Simulation summary

compound; space group; system; theory; remark; result
Sr2SnO4; Cmce; Lu substituting for Sr, 1 in 8; r2SCAN meta-GGA; -; "cell length a 5.791 Å; cell length b 12.51 Å; lattice constant c 5.820 Å; ⟨d_NN⟩ (dopant site, 8-fold coordination) 2.563 Å; per-atom volume change ΔV/V_0 1.261 %"
Cd₂Hg₃ZnSe₆; P3m1; Br_Se (next to 1 Cd and 3 Hg), 1 in 24; r2SCAN meta-GGA; -; "cell length a 4.300 Å; lattice constant c 21.37 Å; ⟨d_NN⟩ (dopant site, 4-fold coordination) 2.954 Å; per-atom volume change ΔV/V_0 1.263 %"
PdAu₂Zn₅; C2/m; -; r2SCAN meta-GGA; -; "cell length a 5.885 Å; cell length b 5.876 Å; lattice constant c 7.458 Å"
Nb₃Ir; Pm-3n; Sb_Nb, 1 in 24; r2SCAN meta-GGA; -; "cell length a 5.156 Å; ⟨d_NN⟩ (dopant site, 14-fold coordination) 3.026 Å; per-atom volume change ΔV/V_0 0.324 %"
YNiZnSi2; I-4m2; -; r2SCAN meta-GGA; -; "cell length a 3.946 Å; lattice constant c 10.06 Å; crystal density 5.710 g/cm^3; avg. NN distance r_NN 2.501 Å; shortest interatomic distance 2.357 Å"
Hf₂ZrNbS₈; P-3m1; P_S (site 1 of 4), 1 in 24; r2SCAN+D3(BJ); -; "cell length a 3.581 Å; lattice constant c 23.20 Å; ⟨d_NN⟩ (dopant site, 3-fold coordination) 2.561 Å; per-atom volume change ΔV/V_0 -1.016 %"
Zn7S6Te; P1; -; r2SCAN meta-GGA; -; "cell length a 3.891 Å; cell length b 8.655 Å; lattice constant c 9.509 Å"
potassium tetrachloroaurate (KAuCl₄); P2₁/c; Ge_Au (site 1 of 2), 1 in 4; DFT (PBEsol); -; "cell length a 8.515 Å; cell length b 6.492 Å; lattice constant c 12.18 Å; ⟨d_NN⟩ (dopant site, 4-fold coordination) 2.269 Å; per-atom volume change ΔV/V_0 -0.389 %"
BaMg2AgGa; I4mm; La substituting for Ba, 1 in 5; r2SCAN meta-GGA; -; "cell length a 4.685 Å; lattice constant c 11.69 Å; ⟨d_NN⟩ (dopant site, 16-fold coordination) 3.625 Å; per-atom volume change ΔV/V_0 -2.248 %"
MnCoGe; P6₃/mmc; substitutional vanadium on the manganese site, 16.7% V; DFT (PBEsol); doubtful; "cell length a 4.030 Å; lattice constant c 5.027 Å; ⟨d_NN⟩ (dopant site, 14-fold coordination) 2.629 Å; per-atom volume change ΔV/V_0 0.614 %"
Ti₂NbAl₉; I4/mmm; -; r2SCAN meta-GGA; -; "cell length a 3.824 Å; lattice constant c 25.74 Å"
SnO2; -; Sb substituting for Sn in a sheet, 1 in 12; r2SCAN meta-GGA; -; "cell length a 3.210 Å; out-of-plane distance between the outermost atoms 1.988 Å; ⟨d_NN⟩ (dopant site, 6-fold coordination) 2.074 Å; ΔA_atom/A_atom 0.871 %"
TaNb2N3; Imm2; C substituting for N (site 4 of 4), 1 in 12; r2SCAN meta-GGA; -; "cell length a 2.955 Å; cell length b 17.25 Å; lattice constant c 5.121 Å; ⟨d_NN⟩ (dopant site, 6-fold coordination) 2.225 Å; per-atom volume change ΔV/V_0 0.406 %"
γ′-TaCo₃; -; Li_Co, 1 in 24; r2SCAN meta-GGA; -; "cell length a 3.604 Å; ⟨d_NN⟩ (dopant site, 12-fold coordination) 2.569 Å; per-atom volume change ΔV/V_0 0.311 %"
La₂Y₄Sn₃O₂; I4/mmm; -; r2SCAN meta-GGA; -; "cell length a 4.700 Å; lattice constant c 25.70 Å; crystal density 5.977 g/cm^3; avg. NN distance r_NN 2.657 Å; shortest interatomic distance 2.368 Å"
TaIr2Cu; P4/mmm; Hf substituting for Ta, 1 in 8; r2SCAN meta-GGA; -; "cell length a 4.002 Å; lattice constant c 3.599 Å; ⟨d_NN⟩ (dopant site, 12-fold coordination) 2.766 Å; per-atom volume change ΔV/V_0 0.419 %"
4Hb-TaS2; P63/mmc; Pt substituting for Ta (site 1 of 2), 1 in 12; r2SCAN+D3(BJ); -; "cell length a 3.351 Å; lattice constant c 23.80 Å; ⟨d_NN⟩ (dopant site, 6-fold coordination) 2.419 Å; per-atom volume change ΔV/V_0 0.673 %"
Pt₃Al; Pm-3m; Ge_Pt, 1 in 24; r2SCAN meta-GGA; -; "cell length a 3.889 Å; ⟨d_NN⟩ (dopant site, 12-fold coordination) 2.745 Å; per-atom volume change ΔV/V_0 -0.029 %"
Cu₃Mo₂O₉; P-1; Se_Cu (site 1 of 3), 1 in 6; r2SCAN meta-GGA; -; "cell length a 7.500 Å; cell length b 7.701 Å; lattice constant c 8.209 Å; ⟨d_NN⟩ (dopant site, 4-fold coordination) 2.093 Å; per-atom volume change ΔV/V_0 3.512 %"
scheelite-type barium tungstate; -; Ru_W, 10% Ru; HSE06 hybrid DFT; -; "cell length a 5.648 Å; lattice constant c 12.75 Å; ⟨d_NN⟩ (dopant site, 4-fold coordination) 1.758 Å; per-atom volume change ΔV/V_0 -0.091 %"
SrTa₄O₁₁; P6₃22; substitutional vanadium on the tantalum site (site 2 of 2), 1 in 8; HSE06 hybrid DFT; -; "cell length a 6.300 Å; lattice constant c 12.16 Å; ⟨d_NN⟩ (dopant site, 6-fold coordination) 1.936 Å; per-atom volume change ΔV/V_0 -0.797 %"
Hf₂ZrNi₄Si₄; C2/m; -; r2SCAN meta-GGA; -; "cell length a 7.422 Å; cell length b 12.59 Å; lattice constant c 3.831 Å"
Sc₇Si₂Te₂; Imm2; In_Si, 1 in 6; r2SCAN meta-GGA; -; "cell length a 4.040 Å; cell length b 13.85 Å; lattice constant c 8.851 Å; ⟨d_NN⟩ (dopant site, 9-fold coordination) 2.999 Å; per-atom volume change ΔV/V_0 1.648 %"
CoAlCl6; -; Zn substituting for Co in a sheet, 1 in 4; r2SCAN meta-GGA; doubtful: the cells may be in different spin or electronic states, so their differences needn't come from the stated change; "cell length a 6.016 Å; ΔA_atom/A_atom 5.343 %"